First-principles data

antipolar orthorhombic (Pbca) Hf0.5Zr0.5O2 doped with 12.5 cat.% Sc, charge-compensated by oxygen vacancies on 3.12% of the O sites, epitaxial constraint: polar phase (001), biaxial strain -2%, orientation of lowest energy for this phase, 1 SQS, Hf14Zr14Sc4O62 / HSE06 on r2SCAN+rVV10 geometries (remark: not checked against measurements; the polar phase is strongly distorted) / energy relative to the polar Pca21 film: -35.3 meV per formula unit
non-crystalline In–Ga–Zn oxide with [In]:[Ga]:[Zn] = 4:1:1, Ga atom (bonded to 4 O; 3.84 Å from the defect) at interstitial H (charge -1; as H on metal; nearest metals Zn at 1.8 Å, In at 1.8 Å, Zn at 3.2 Å, Ga at 3.4 Å and Ga at 3.7 Å) / r2SCAN (remark: not checked against measurements; a learned potential made the glass; usually not the lowest form at this charge; includes a lasting rearrangement of the glass; without the cell's charged background, about 0.2 eV higher per unit of positive charge; with the core hole its sign may differ) / initial-state Ga 1s binding-energy shift (relative to its element's mean in the defect-free film): -0.05 eV / initial-state Ga 1s binding-energy shift (relative to the same atom without the defect): 0.01 eV
Al2Sc in Fd-3m, site-exchange disorder, S_LRO = 0.01, versus 1 for the ordered crystal and 0 for random site occupancy / PBEsol (remark: the lattice partly rebuilt itself on relaxing; a cell changed shape, which a film might not allow) / shortest distance from Sc to the nearest Sc: 2.86 Å / shortest distance from Sc to the nearest Al: 2.67 Å / shortest distance from Al to the nearest Al: 2.51 Å
vacuum-separated Hf0.5Zr0.5O2 (111) slab containing 5 cation planes and constructed from the nonpolar orthorhombic structure (space group Pbcn), Miller indices for a 4.9 × 5.7 × 5.2 Å cell, alternating Hf and Zr planes, relaxed in-plane lattice, areas of the as-cut cell, unpassivated / PBEsol on r2SCAN+rVV10 geometries (remark: not checked against measurements) / energy of the crystal that it was cut from relative to the bulk monoclinic (P21/c) phase: 146.2 meV per cation